| crystal | case | method | total spin moment m$_{s}$ of the cell [μ_B] | maximum local spin moment [μ_B] |
|---|---|---|---|---|
| powellite (calcium molybdate) | Co replacing Mo, 1 of 4 replaced | r²SCAN+rVV10 | 3 | 1.664 |